CCSD(T)//ωB97X-D3(BJ) predicts that gaseous VH3 (name: vanadium trihydride) (remark: not checked against measurements) has a vertical ionization potential of 9.47 eV, an adiabatic IP (cation undergoes rearrangement) of 6.92 eV, a vertical electron affinity (VEA) of 1.12 eV, an EA_ad of 1.48 eV and an E(neutral) − E(anion) at the anion's equilibrium geometry of 1.75 eV.

LAK on r2SCAN geometries gives an In atom (bonded to 6 O; 3.21 Å from the defect) at interstitial H (charge -1; as H on metal; nearest metals In at 1.9 Å, In at 2.0 Å, In at 3.2 Å, In at 3.4 Å and In at 3.5 Å) in In-Ga-O in the amorphous phase (In:Ga at. ratio 3:1) (remark: such values missed their lab check, which had only other elements; a learned potential made the glass; usually not the lowest form at this charge) a ¹¹⁵In quadrupole coupling C_Q (eQV_zz/h) of -146 MHz.

HSE06 on r2SCAN geometries predicts that an O atom (bonded to 1 Ga and 2 Zn; 2.69 Å from the defect) at an O vacancy holding two H (charge 0; as two H on metals; the missing O was bonded to 2 In, 1 Ga and 1 Zn; nearest metals Ga at 1.7 Å, Zn at 2.0 Å, In at 2.2 Å, In at 2.6 Å and Zn at 3.3 Å) in a-InGaZnO4 (cooling rate 3 K/ps) (remark: such values missed their lab check; a learned potential made the glass) has a C_Q(¹⁷O) of 6.10 MHz.

B2GP-PLYP-D3(BJ)//ωB97X-D3(BJ) gives gaseous Ni(CO)2(CNMe) (name: dicarbonyl(methyl isocyanide)nickel) (remark: not checked against measurements; the double hybrid and the other functionals disagree; an electronic state is unsure) a vertical ionization potential of 8.95 eV.

DFT (r2SCAN) gives a Ga atom (bonded to 4 O; 3.17 Å from the defect) at an O vacancy holding two H (charge +2; as one H on metal and a hydroxyl; the missing O was bonded to 2 In, 1 Ga and 1 Zn; nearest metals Zn at 2.0 Å, Ga at 2.1 Å, In at 2.5 Å, In at 2.9 Å and Ga at 3.2 Å) in amorphous phase of In-Ga-Zn-O with 1:2:1 cation stoichiometry (remark: such values missed their lab check; a learned potential made the glass) a ⁷¹Ga C_Q of -21.3 MHz and a ηQ of 0.77.

ωB97M-V//r2SCAN+rVV10 gives the reaction H* + H* → H2(g) (recombinative desorption) at two neighbouring top atoms (Ga-H and Ga-H) on H-covered GaN(0001), strained by −3.0% in its plane (H on three top atoms in four, 0.99 nm² cell) (remark: not checked against measurements) a ΔE to the non-interacting products (reaction energy) of 2.72 eV, a reaction energy with products still adsorbed of 2.47 eV and a ΔE_des of the gaseous product of 0.25 eV.

DFT (r2SCAN) predicts that 4H-SiC (P63mc) with Ge on 1.56% of the Si sites (7.6×10²⁰ cm⁻³) (periodic array of neutral dopants, site beside 4 C (hexagonal), at the undoped r2SCAN lattice, site symmetry 3m, no spin-orbit coupling) (remark: not checked against measurements; another form is close in energy, and other methods may prefer it) has a dopant scattering strength for electrons 0.00 eV from the band edge at scattering vector 1.18 Å⁻¹, as rms matrix element times cell volume of 5 eV Å³.

r2SCAN+rVV10 gives RuO4 adsorbed on a full inhibitor layer of trimethoxy(propyl)silane (bound by Si(nPr)(OMe)3 → SiC6H15O3* + ½ H2; 1.9 per nm²) on bare Ru(0001) slab (1.57 nm² cell) (remark: not checked against measurements) an adsorption energy for molecular (undissociated) adsorption, negative if favorable of -4.01 eV.

r2SCAN+rVV10//rev-vdW-DF2 predicts that the reaction CCHCC* → CHC* + C2* on Si-terminated PtSi(011) (axes b < a < c) (remark: the same calculation in rev-vdW-DF2 missed its lab check) has an activation energy (Ea) relative to the adsorbed reactant state of 2.14 eV.

HISS gives near-interfacial nitrogen vacancy in the SiO2/GaN(1-100) system (1.8 Å into the GaN from interface 2, at a site bonded to 4 Ga) (remark: one site in one model; one charge is only metastable; the same calculation in HSE06 missed its lab check) a trap energy ET − EV for the -1/-3 transition, with respect to the GaN valence band of 5.24 eV.

ωB97X-D3(BJ) gives gaseous MoCl4(NEt2)⁺ (singlet, cation of: tetrachloro(diethylamido)molybdenum) (remark: the ion is at best metastable) a zero point energy (ZPE) of 3.985 eV.

DFT (r2SCAN) predicts that the nitrogen-on-oxygen substitutional defect in amorphous indium-gallium-zinc oxide (In:Ga:Zn molar ratio of 10:1:1) (at an O site originally bonded to Zn at 2.03 Å, In at 2.13 Å, In at 2.16 Å, In at 2.37 Å) (remark: a learned potential made the glass; not checked against measurements, and a related check on crystals missed; one site in one model; includes a lasting rearrangement of the glass) has a (-1/+1) CTL above the VBM of 0.68 eV.

r2SCAN+rVV10 gives a 6-atom Mn cluster on Cu(111) (lowest form found, unreacted with the surface) (remark: this method missed its lab check) a cluster binding energy per atom vs. separated adatoms on the surface (positive = bound) of 0.25 eV, an E_(N−1) + E1 − EN (adsorbed clusters and isolated adatom) of 0.45 eV, an Eb = (E_slab + n E_atom − E_cluster/slab)/n of 2.95 eV, a reaction energy for dissociation into adsorbed fragments of 4 and 2 atoms of 0.86 eV and a reaction energy for dissociation into adsorbed fragments of 3 and 3 atoms of 0.77 eV.

ωB97X-D3(BJ) predicts that the reactant complex for the gas-phase reaction of Si(CH3)3(OCH3) with Si(OH)(NH2)3 to give Si(CH3)3(OSi(NH2)3) and CH3OH (singlet; second reactant: a molecular model of a silanol on nitride; surface modeled: silicon nitride) has a r(Si–O) of the scissile bond of 1.67 Å, a Mayer bond order (MBO) of the Si–O bond cleaved during the reaction of 1.01, a r(H–O) of the scissile bond of 0.97 Å, a Mayer bond order (MBO) of the H–O bond cleaved during the reaction of 0.92, a silicon–oxygen distance for the bond that the reaction forms of 3.97 Å and a silicon-oxygen bond order from Mayer analysis for the bond that the reaction forms of 0.00.

rev-vdW-DF2 predicts that adsorbed H2O on Mo(110) with preadsorbed O at 8.0 atoms/nm² (1.12 nm² cell) has a nearest surface Mo distance from adsorbate O of 2.29 Å and a longest O-H bond length in the adsorbate of 0.99 Å.

r2SCAN-D4//ωB97X-D3(BJ) predicts that the gas-phase DI process e⁻ + Mo(CO)3 → 2e⁻ + Mo(CO)2⁺ + CO (remark: not checked against measurements) has a thermochemical reaction threshold ΔE(0 K) of 10.12 eV.

hybrid DFT (HSE06) predicts that the Au interstitial (Au_i) in alpha-quartz silica (#154) (charge 0, spin 1/2, about C1 symmetry, nucleus: Si with 4 O at 1.62 to 1.71 Å and 1 Au at 2.42 Å, 2.42 Å from the atom with the most spin) (remark: this charge is never the stable one; the isotropic part lacks core polarization) has a Si-29 contact hyperfine constant of -53.6 MHz and an axial spin-dipolar term b of the ²⁹Si A-tensor (A∥ = a_iso + 2b) of -7.44 MHz.

r2SCAN on HSE06 geometries predicts that a missing Si atom (VSi) in sinoite (disilicon dinitride oxide) (charge -3, spin 1/2, about C1 symmetry, nucleus: Si with 1 O at 1.63 Å and 3 N at 1.65 to 1.74 Å, 1.65 Å from the atom with the most spin) (remark: the isotropic part lacks core polarization) has a Si-29 contact hyperfine constant of 31.2 MHz and an axial spin-dipolar term b of the ²⁹Si A-tensor (A∥ = a_iso + 2b) of -1.52 MHz.

DFT (LDA) predicts that a 3-layer stack of InSe in AbbA CaaC AbbA stacking (sites lettered from the bottom, anions in capitals) (remark: not checked against measurements) has an absolute VBM position (referenced to the vacuum above) of -5.629 eV and a CBM energy referenced to the top-surface vacuum level of -4.814 eV.

RPBE gives C at the 52.2° Σ75 (3 -4 0)/(2 -11 10) asymmetric GB in bcc W (lowest arrangement found, 2.66 solute atoms per nm²) (remark: not checked against measurements) an average segregation energy per solute atom, referenced to the solute's most stable site in bulk W (negative = bound) of -2.42 eV.

LAK on r2SCAN geometries gives an O atom (bonded to 2 In and 1 Ga; 3.93 Å from the defect) at interstitial H (charge -1; as a hydroxyl; nearest metals Ga at 2.3 Å, In at 2.5 Å, In at 2.7 Å, In at 2.9 Å and Zn at 3.2 Å) in amorphous phase of In-Ga-Zn-O with 2:2:1 cation stoichiometry (remark: such values missed their lab check; a learned potential made the glass; metals trap two of the electrons, and in HSE06 such forms are almost never as stable as charge +1) a C_Q(¹⁷O) of 4.29 MHz.

HISS gives one added water molecule (whole or as two hydroxyls) in amorphous In-Zn oxide (In:Zn = 1:2) (Fermi level at the conduction band minimum, against water vapour) (remark: a learned potential made the glass; not checked against measurements, and a related check on crystals missed; without dispersion) a standard deviation over sites beside voids of the formation energy (charge 0, as two hydroxyls) of 0.40 eV and a standard deviation over sites beside voids of the formation energy (charge 0, as a whole molecule) of 0.32 eV.

ωB97M-V//ωB97X-D3(BJ) gives the bimolecular gas-phase abstraction step SiCl3 + RuCl4 → SiCl4 + RuCl3 (remark: this method missed its lab check on transition metals' reaction enthalpies; a ground state's spin is unsure) a heat of reaction ΔH at 298 K of -234.3 kJ mol⁻¹, a Gibbs free energy of the products relative to the reactants at 100 °C and 1 bar of -235.4 kJ mol⁻¹, a Gibbs free energy of the products relative to the reactants at 200 °C and 1 bar of -236.0 kJ mol⁻¹, a Gibbs free energy of the products relative to the reactants at 300 °C and 1 bar of -236.7 kJ mol⁻¹ and a Gibbs free energy of the products relative to the reactants at 400 °C and 1 bar of -237.3 kJ mol⁻¹.

r2SCAN ΔSCF on r2SCAN+rVV10 geometries gives an N atom (in C11H24HfN3; bonded to H, 2 C and Hf; donating an H bond to O) of reacted HfCp(NMe2)3 (split into C9H17HfN2 (on O) and C2H7N (with H from the slab, with no bond to the surface)) on a-HfO2 (6.7 OH/nm²) (coverage 0.84 per nm²) (remark: not checked against measurements; one small patch, and a learned potential made the glass; other products may be lower) a N 1s BE shift with respect to N attached to 2 C and one Hf in the free CpHf(NMe2)3 molecule of 0.54 eV, a N 1s XPS binding energy shift due to initial-state effects, relative to N attached to 2 C and Hf in HfCp(NMe2)3 precursor vapor of 0.97 eV and a final-state contribution to the N 1s core-level shift relative to N bonded to 2 C and Hf in gas-phase HfCp(NMe2)3 of -0.43 eV.

ωB97M-V/C-PCM//B3LYP-D4 predicts that Ta-O bond breaking by acid hydrolysis (H3O⁺, aqueous) in the TaO(OH)2-OTaO(OH)2 cluster model of Ta2O5 (2 further explicit waters, etchant at 1 mol/L, hydrolysis) (remark: this method missed its lab check; includes the metal's uptake of water; the metal may hold too few waters; forms with a further bridge, which can be much lower, were left out) has a ΔG of the reactant complex vs. separated reactants (25 °C) of -84.6 kJ mol⁻¹, a G(TS) − ΣG(isolated reactants) for Ta–O bond cleavage at 25 °C of 7.1 kJ mol⁻¹ and a Gibbs energy ΔG of the post-reactive complex relative to the reactants at infinite separation (25 °C) of -46.7 kJ mol⁻¹.

r2SCAN+rVV10//rev-vdW-DF2 predicts that Pd2N (#58) (remark: not checked against measurements; counts from a falsely ferromagnetic state of an element; has imaginary modes) has a heat of formation at 298 K from solid palladium and N2 gas at 1 bar, with harmonic phonons of 0.573 eV/atom.

r2SCAN+rVV10 gives initially clean Ni(100) after adsorption of 12.5 S atoms per nm² (0.96 nm² cell) (remark: a rebuilt layer, which a real surface needn't reach; this coverage is unstable against its neighbours, or a lower structure was missed) a Q_Bader (mean, before modification) of surface Ni that ends up bonded to 2 added S of 0.00 e, a mean net atomic charge (Bader) after modification, surface Ni with 2 added S neighbors of 0.21 e, a mean d(Ni–Ni) of intact back bonds, pre-modification, surface Ni receiving 2 added S of 2.435 Å and a mean Ni–Ni back-bond length after modification, intact back bonds of surface Ni bonded to 2 added S of 2.498 Å.

PBE0-D3(BJ)//ωB97X-D3(BJ) gives gaseous CaI2 (name: calcium diiodide) (remark: not checked against measurements; probably a little low, as the bonds to iodine come out too short) a vertical electron affinity (VEA) of 1.06 eV and an E(neutral) − E(anion) at the anion's equilibrium geometry of 1.49 eV.

RPBE gives Pd_3 on clean TiN(100) (unreacted with the surface) (remark: the same calculation in r2SCAN+rVV10 missed its lab check) an energy of the heaped or upright form less the flat-lying form of -0.04 eV.

LC-ωPBE-D3(BJ)/SMD//B3LYP-D4 predicts that the aqueous SiF3-OSiH3 + HF reaction (Si–O cleavage, SiO2 cluster model) (3 further explicit waters, etchant at 1 mol/L, associative path) (remark: this method missed its lab check; in ωB97M-V/SMD it lies below a neighboring minimum, so is no barrier from that side) has a relative Gibbs energy of the third transition state (hydrogen transfer, 25 °C, separated reactants = 0) of 7.5 kJ mol⁻¹.

ωB97M-V//PBE0-D3(BJ) predicts that the gas-phase reaction TiF4(NHMe2) → TiF4 + HNMe2 (remark: not checked against measurements) has a bond dissociation enthalpy, ΔH_298 of 91.6 kJ mol⁻¹, a Gibbs free energy of reaction at 298 K and 1 bar of 45 kJ mol⁻¹, a Gibbs free energy of reaction at 500 K and 1 bar of 12 kJ mol⁻¹ and a Gibbs free energy of reaction at 700 K and 1 bar of -20 kJ mol⁻¹.

HISS predicts that a vacancy of N in β-Si3N4 (P63/m) (on the N site with 3 Si neighbours at a mean 1.73 Å, net spin 1 μB at charge +2 and 0 μB at charge +1) (remark: one charge is never the lowest (negative U); such barriers missed their lab check, and real ones can be far lower) has a height of the crossing point above the initial-state minimum in the configuration coordinate diagram, hole capture at q = +1 of 0.14 eV and an activation barrier for capture of a hole at charge +1, Marcus model of 0.14 eV.